Sr₂Zn₃In₄Al in #115 by r²SCAN → imaginary part of the interband dielectric function at 3 eV 17, imaginary part of the interband dielectric function at 5 eV 4.2
Sr₂Zn₂Ga in #15 by r²SCAN → imaginary part of the interband dielectric function at 0.5 eV 70, imaginary part of the interband dielectric function at 0.75 eV 56, imaginary part of the interband dielectric function at 1 eV 45, imaginary part of the interband dielectric function at 1.25 eV 32, imaginary part of the interband dielectric function at 1.5 eV 25, imaginary part of the interband dielectric function at 2 eV 14
Pd₈GeAs₂ in #12 by r²SCAN → imaginary part of the interband dielectric function at 0.5 eV 54, imaginary part of the interband dielectric function at 0.75 eV 38, imaginary part of the interband dielectric function at 1 eV 34, imaginary part of the interband dielectric function at 1.25 eV 26, imaginary part of the interband dielectric function at 1.5 eV 23, imaginary part of the interband dielectric function at 2 eV 18
La2ScZnO in P4/mmm by r²SCAN → imaginary part of the interband dielectric function at 3 eV 8.6, imaginary part of the interband dielectric function at 5 eV 4.7